DD-PBE0 on HSE06 geometries gives the S_O-Sr_Hf associate in m-HfO₂ (charge +1, spin 1/2, on the O site with 3 Hf at a mean 2.08 Å, about C1 symmetry, nucleus: S with 2 O at 1.66 to 2.03 Å, 3 Hf at 2.49 to 3.31 Å and 1 Sr at 2.74 Å, part of the defect and with the most spin) (remark: this charge is never the stable one) a ³³S nuclear quadrupole coupling constant of -48.8 MHz and a spin density integrated over the atom's Voronoi cell of 0.482 electrons.